Q: What does phonons alone in PBEsol, with the spins held in order, at 300 K give for Cu3Mn [I4/mmm, #139]?
A: The phonon-limited electrical resistivity at 300 K is 14.82 μΩ cm and the phonon-limited electron mean free path at 300 K is 13.4 nm.

Q: What does r2SCAN give for FeO4Pr [Cmc2_1, #36] (remark: 4f moments left out)?
A: The maximum local magnetic moment is 2.24 μB, the magnetization is 0.00 T and the FM stabilisation energy against the most favourable competing order is -11 meV per magnetic atom.